Calculated properties

When the aqueous conversion of [Ce(C7H5O2)(H2O)7]²⁺ (capped square antiprismatic, doublet, ligand bound by 2 carboxyl O) to [Ce(C7H5O2)(H2O)8]²⁺ (tricapped trigonal prismatic, doublet, ligand bound by 1 carboxyl O) (balanced by liquid water; ligand, in any protonation state: benzoate) is calculated with LC-ωPBE-D3(BJ)/SMD//B3LYP-D4 with no outer waters (remark: not checked against measurements), the standard Gibbs energy change at 25 °C is 9.5 kJ/mol.
When the aqueous conversion of [VCl5(H2O)]⁻ (octahedral, doublet) to [VCl5]⁻ (trigonal bipyramidal, doublet) (reaction balanced with liquid water) is calculated with PBE0-D3(BJ)/SMD//B3LYP-D4 with no outer waters (remark: not checked against measurements), the standard Gibbs energy change at 25 °C is 2.1 kJ/mol.
We ran LC-ωPBE-D3(BJ)/SMD//B3LYP-D4 with no outer waters on the aqueous conversion of [Hf(C6H4O2)2(H2O)3] (distorted pentagonal bipyramidal, singlet, ligand bound by 4 phenolic O) to [Hf(C6H4O2)(C6H5O2)(OH)(H2O)2] (pentagonal bipyramidal, singlet, ligand bound by 3 phenolic O and 1 phenolic OH, protonated at coordinated phenolic O) (balanced by liquid water; ligand, in any protonation state: catecholate) (remark: not checked against measurements) and found that its standard Gibbs energy change at 25 °C is 0.7 kJ/mol.
We ran r2SCAN-D4/SMD//B3LYP-D4 with no outer waters on the aqueous conversion of [Sn(HPO4)(OH)3(H2O)2]⁻ (octahedral, singlet, ligand bound by 1 phosphoryl O, protonated at phosphoryl O) to [Sn(H2PO4)(OH)4]⁻ (trigonal bipyramidal, singlet, ligand bound by 1 phosphoryl O, protonated at phosphoryl O ×2) (balanced by liquid water; ligand, in any protonation state: phosphate) (remark: not checked against measurements) and found that its standard Gibbs energy change at 25 °C is 9.2 kJ/mol.
When the aqueous conversion of [Mn(C6H4O2)2(H2O)]²⁻ (trigonal bipyramidal, sextet, ligand bound by 4 phenolic O) to [Mn(C6H4O2)2(H2O)]²⁻ (square pyramidal, sextet, ligand bound by 4 phenolic O) (ligand, in any protonation state: catecholate) is calculated with ωB97M-V/SMD//B3LYP-D4 with 12 explicit outer waters and a learned potential's vibrations (remark: not checked against measurements; unsure by about 10 kJ/mol), the standard Gibbs energy change at 25 °C is 10.0 kJ/mol.
We ran ωB97M-V/SMD//B3LYP-D4 with 12 explicit outer waters and a learned potential's vibrations on the aqueous conversion of [Ti(C2O4)2(H2O)3] (pentagonal bipyramidal, singlet, ligand bound by 4 carboxyl O) to [Ti(C2O4)2(H2O)2] (octahedral, singlet, ligand bound by 4 carboxyl O) (balanced by liquid water; ligand, in any protonation state: oxalate) (remark: not checked against measurements; unsure by about 10 kJ/mol) and found that its standard Gibbs energy change at 25 °C is 21.0 kJ/mol.
We ran LC-ωPBE-D3(BJ)/SMD//B3LYP-D4 with no outer waters on the aqueous conversion of [Ba(HO2)(OH)(H2O)6] (distorted square antiprismatic, singlet, ligand bound by 1 OH, protonated at coordinated O) to [Ba(HO2)(OH)(H2O)4] (capped trigonal prismatic, singlet, ligand bound by 1 O and 1 OH, protonated at coordinated O) (balanced by liquid water; ligand, in any protonation state: peroxide) (remark: not checked against measurements) and found that its standard Gibbs energy change at 25 °C is -9.5 kJ/mol.
We ran PBE0-D3(BJ)/SMD//B3LYP-D4 with no outer waters on the aqueous conversion of [GaF3(OH)(H2O)]⁻ (trigonal bipyramidal, singlet) to [GaF3(OH)(H2O)2]⁻ (octahedral, singlet) (reaction balanced with liquid water) (remark: not checked against measurements) and found that its standard Gibbs energy change at 25 °C is 28.8 kJ/mol.
We ran ωB97M-V/SMD//B3LYP-D4 with no outer waters on the aqueous conversion of [Y(C6H4O7)(H2O)5]⁻ (dodecahedral, singlet, ligand bound by 1 alcohol O and 2 carboxyl O) to [Y(C6H5O7)(OH)(H2O)3]⁻ (capped trigonal prismatic, singlet, ligand bound by 1 alcohol OH and 2 carboxyl O, protonated at coordinated alcohol O) (balanced by liquid water; ligand, in any protonation state: citrate) (remark: not checked against measurements) and found that its standard Gibbs energy change at 25 °C is -1.9 kJ/mol.
When the aqueous conversion of [Fe(C2H7NO)2(H2O)2]²⁺ (octahedral, quintet, ligand bound by 2 alcohol OH and 2 amine N, protonated at coordinated alcohol O ×2) to [Fe(C2H7NO)2(H2O)3]²⁺ (octahedral, quintet, ligand bound by 1 alcohol OH and 2 amine N, protonated at alcohol O and coordinated alcohol O) (balanced by liquid water; ligand, in any protonation state: ethanolamine) is calculated with LC-ωPBE-D3(BJ)/SMD//B3LYP-D4 with no outer waters (remark: not checked against measurements), the standard Gibbs energy change at 25 °C is 22.9 kJ/mol.
We ran ωB97M-V/SMD//B3LYP-D4 with no outer waters on the aqueous conversion of [La(C2O4)2(H2O)4]⁻ (dodecahedral, singlet, ligand bound by 4 carboxyl O) to [La(C2O4)2(H2O)5]⁻ (square antiprismatic, singlet, ligand bound by 3 carboxyl O) (balanced by liquid water; ligand, in any protonation state: oxalate) (remark: not checked against measurements) and found that its standard Gibbs energy change at 25 °C is 18.3 kJ/mol.
We ran LC-ωPBE-D3(BJ)/SMD//B3LYP-D4 with no outer waters on the aqueous conversion of [Ag(C2O4)(OH)]²⁻ (linear, singlet, ligand bound by 1 carboxyl O) to [Ag(C2O4)(OH)]²⁻ (T-shaped, singlet, ligand bound by 2 carboxyl O) (ligand, in any protonation state: oxalate) (remark: not checked against measurements) and found that its standard Gibbs energy change at 25 °C is 3.6 kJ/mol.
When the aqueous conversion of [Ir(C6H5N3)(OH)(H2O)4]²⁺ (octahedral, singlet, ligand bound by 1 ring N, protonated at ring N) to [Ir(C6H4N3)(H2O)5]²⁺ (octahedral, singlet, ligand bound by 1 ring N) (balanced by liquid water; ligand, in any protonation state: benzotriazole) is calculated with ωB97M-V/SMD//B3LYP-D4 with no outer waters (remark: not checked against measurements), the standard Gibbs energy change at 25 °C is 6.2 kJ/mol.
We ran ωB97M-V/SMD//B3LYP-D4 with 12 explicit outer waters and a learned potential's vibrations on the aqueous conversion of [Sc(C2H4NO2)(OH)(H2O)4]⁺ (pentagonal bipyramidal, singlet, ligand bound by 1 amine N and 1 carboxyl O) to [Sc(C2H4NO2)(OH)(H2O)5]⁺ (dodecahedral, singlet, ligand bound by 1 amine N and 1 carboxyl O) (balanced by liquid water; ligand, in any protonation state: glycinate) (remark: not checked against measurements; unsure by about 10 kJ/mol) and found that its standard Gibbs energy change at 25 °C is 19.0 kJ/mol.
When the aqueous conversion of [Cu(C6H5N3)2(H2O)]⁺ (T-shaped, singlet, ligand bound by 2 ring N, protonated at ring N ×2) to [Cu(C6H5N3)2]⁺ (linear, singlet, ligand bound by 2 ring N, protonated at ring N ×2) (balanced by liquid water; ligand, in any protonation state: benzotriazole) is calculated with ωB97M-V/SMD//B3LYP-D4 with no outer waters (remark: not checked against measurements), the standard Gibbs energy change at 25 °C is -4.9 kJ/mol.
We ran ωB97M-V/SMD//B3LYP-D4 with no outer waters on the aqueous conversion of [Mn(C2H8N2)2(H2O)2]²⁺ (octahedral, sextet, ligand bound by 4 amine N) to [Mn(C2H8N2)2(H2O)]²⁺ (trigonal bipyramidal, sextet, ligand bound by 4 amine N) (balanced by liquid water; ligand, in any protonation state: ethylenediamine) (remark: not checked against measurements) and found that its standard Gibbs energy change at 25 °C is 10.6 kJ/mol.
When the aqueous conversion of [WF3(OH)2(H2O)]⁻ (octahedral, triplet) to [WF3(OH)2]⁻ (trigonal bipyramidal, triplet) (reaction balanced with liquid water) is calculated with LC-ωPBE-D3(BJ)/SMD//B3LYP-D4 with no outer waters (remark: not checked against measurements; a species may have a lower form), the standard Gibbs energy change at 25 °C is 16.2 kJ/mol.
We ran ωB97M-V/SMD//B3LYP-D4 with no outer waters on the aqueous conversion of [MoO2(C3H2O4)(C3H3O4)(H2O)]⁻ (distorted octahedral, singlet, ligand bound by 3 carboxyl O, protonated at carboxyl O) to [MoO2(C3H3O4)2(OH)]⁻ (octahedral, singlet, ligand bound by 3 carboxyl O, protonated at carboxyl O ×2) (balanced by liquid water; ligand, in any protonation state: malonate) (remark: not checked against measurements) and found that its standard Gibbs energy change at 25 °C is -1.3 kJ/mol.
When the aqueous conversion of [Cd(C2O4)(OH)(H2O)2]⁻ (distorted trigonal bipyramidal, singlet, ligand bound by 2 carboxyl O) to [Cd(C2O4)(OH)(H2O)]⁻ (tetrahedral, singlet, ligand bound by 2 carboxyl O) (balanced by liquid water; ligand, in any protonation state: oxalate) is calculated with ωB97M-V/SMD//B3LYP-D4 with no outer waters (remark: not checked against measurements), the standard Gibbs energy change at 25 °C is 2.9 kJ/mol.
We ran LC-ωPBE-D3(BJ)/SMD//B3LYP-D4 with no outer waters on the aqueous conversion of [Pt(C5H7O2)(OH)3(H2O)2] (octahedral, singlet, ligand bound by 1 C) to [Pt(C5H7O2)(OH)3(H2O)] (octahedral, singlet, ligand bound by 2 carbonyl O) (balanced by liquid water; ligand, in any protonation state: acetylacetonate) (remark: not checked against measurements) and found that its standard Gibbs energy change at 25 °C is -10.9 kJ/mol.
When the aqueous conversion of [VO(C2H6O7P2)(H2O)3] (distorted octahedral, doublet, ligand bound by 2 phosphoryl O, protonated at alcohol O and phosphoryl O ×2) to [VO(C2H6O7P2)(H2O)2] (octahedral, doublet, ligand bound by 1 alcohol OH and 2 phosphoryl O, protonated at coordinated alcohol O and phosphoryl O ×2) (balanced by liquid water; ligand, in any protonation state: 1-hydroxyethane-1,1-diphosphonate) is calculated with LC-ωPBE-D3(BJ)/SMD//B3LYP-D4 with no outer waters (remark: not checked against measurements), the standard Gibbs energy change at 25 °C is -6.7 kJ/mol.
When the aqueous conversion of [Ca(C4H5O6)(H2O)7]⁺ (square antiprismatic, singlet, ligand bound by 1 carboxyl O, protonated at alcohol O ×2 and carboxyl O) to [Ca(C4H5O6)(H2O)6]⁺ (capped trigonal prismatic, singlet, ligand bound by 1 carboxyl O, protonated at alcohol O ×2 and carboxyl O) (balanced by liquid water; ligand, in any protonation state: L-tartrate) is calculated with LC-ωPBE-D3(BJ)/SMD//B3LYP-D4 with no outer waters (remark: not checked against measurements), the standard Gibbs energy change at 25 °C is -8.4 kJ/mol.
We ran ωB97M-V/SMD//B3LYP-D4 with no outer waters on the aqueous conversion of [VO(C6H6O7)(OH)(H2O)] (distorted octahedral, singlet, ligand bound by 1 alcohol O and 2 carboxyl O, protonated at carboxyl O ×2) to [VO(C6H7O7)(OH)2] (octahedral, singlet, ligand bound by 1 alcohol OH and 2 carboxyl O, protonated at carboxyl O ×2 and coordinated alcohol O) (balanced by liquid water; ligand, in any protonation state: citrate) (remark: not checked against measurements) and found that its standard Gibbs energy change at 25 °C is 7.6 kJ/mol.
We ran ωB97M-V/SMD//B3LYP-D4 with no outer waters on the aqueous conversion of [La(H3SiO4)2(H2O)6]⁺ (square antiprismatic, singlet, ligand bound by 2 O, protonated at O ×6) to [La(H3SiO4)2(H2O)5]⁺ (capped octahedral, singlet, ligand bound by 2 O, protonated at O ×6) (balanced by liquid water; ligand, in any protonation state: silicate) (remark: not checked against measurements) and found that its standard Gibbs energy change at 25 °C is 5.8 kJ/mol.
We ran PBE0-D3(BJ)/SMD//B3LYP-D4 with no outer waters on the aqueous conversion of [Sn(NO3)2(H2O)2] (roughly pentagonal pyramidal, singlet, ligand bound by 4 O) to [Sn(NO3)2(H2O)3] (square pyramidal, singlet, ligand bound by 2 O) (balanced by liquid water; ligand, in any protonation state: nitrate) (remark: not checked against measurements) and found that its standard Gibbs energy change at 25 °C is 4.4 kJ/mol.
We ran ωB97M-V/SMD//B3LYP-D4 with 12 explicit outer waters and a learned potential's vibrations on the aqueous conversion of [TiCl(OH)3(H2O)2]⁻ (octahedral, doublet) to [TiCl(OH)3(H2O)]⁻ (trigonal bipyramidal, doublet) (reaction balanced with liquid water) (remark: not checked against measurements; unsure by about 10 kJ/mol) and found that its standard Gibbs energy change at 25 °C is 16.0 kJ/mol.
When the aqueous conversion of [WO2(C7H4O3)(OH)2]²⁻ (distorted octahedral, singlet, ligand bound by 1 carboxyl O and 1 phenolic O) to [WO2(C7H5O3)(OH)3]²⁻ (octahedral, singlet, ligand bound by 1 carboxyl O, protonated at phenolic O) (balanced by liquid water; ligand, in any protonation state: salicylate) is calculated with PBE0-D3(BJ)/SMD//B3LYP-D4 with no outer waters (remark: not checked against measurements), the standard Gibbs energy change at 25 °C is 25.1 kJ/mol.
We ran PBE0-D3(BJ)/SMD//B3LYP-D4 with no outer waters on the aqueous conversion of [Hf(C6H10NO4)(OH)(H2O)2] (distorted capped trigonal prismatic, singlet, ligand bound by 2 alcohol O, 1 amine N and 1 carboxyl O) to [Hf(C6H11NO4)(OH)2] (octahedral, singlet, ligand bound by 1 alcohol O, 1 alcohol OH, 1 amine N and 1 carboxyl O, protonated at coordinated alcohol O) (balanced by liquid water; ligand, in any protonation state: bicinate) (remark: not checked against measurements) and found that its standard Gibbs energy change at 25 °C is -10.8 kJ/mol.
When the aqueous conversion of [Bi(C2H4NO2)(OH)(H2O)3]⁺ (pentagonal pyramidal, singlet, ligand bound by 1 amine N and 1 carboxyl O) to [Bi(C2H4NO2)(OH)(H2O)]⁺ (seesaw, singlet, ligand bound by 1 amine N and 1 carboxyl O) (balanced by liquid water; ligand, in any protonation state: glycinate) is calculated with LC-ωPBE-D3(BJ)/SMD//B3LYP-D4 with no outer waters (remark: not checked against measurements), the standard Gibbs energy change at 25 °C is -6.4 kJ/mol.
We ran LC-ωPBE-D3(BJ)/SMD//B3LYP-D4 with no outer waters on the aqueous conversion of [Ge(H3SiO4)(H2O)3]⁺ (seesaw, singlet, ligand bound by 1 O, protonated at O ×3) to [Ge(H3SiO4)(H2O)2]⁺ (trigonal pyramidal, singlet, ligand bound by 1 O, protonated at O ×3) (balanced by liquid water; ligand, in any protonation state: silicate) (remark: not checked against measurements) and found that its standard Gibbs energy change at 25 °C is -8.4 kJ/mol.
We ran ωB97M-V/SMD//B3LYP-D4 with no outer waters on the aqueous conversion of [Sn(HSO4)(H2O)4]⁺ (roughly square pyramidal, singlet, ligand bound by 1 sulfuryl O, protonated at sulfuryl O) to [Sn(HSO4)(H2O)3]⁺ (seesaw, singlet, ligand bound by 1 sulfuryl O, protonated at sulfuryl O) (balanced by liquid water; ligand, in any protonation state: sulfate) (remark: not checked against measurements) and found that its standard Gibbs energy change at 25 °C is -8.1 kJ/mol.
We ran r2SCAN-D4/SMD//B3LYP-D4 with no outer waters on the aqueous conversion of [MnBr(H2O)5]⁺ (octahedral, sextet) to [MnBr(H2O)4]⁺ (trigonal bipyramidal, sextet) (reaction balanced with liquid water) (remark: not checked against measurements) and found that its standard Gibbs energy change at 25 °C is 12.0 kJ/mol.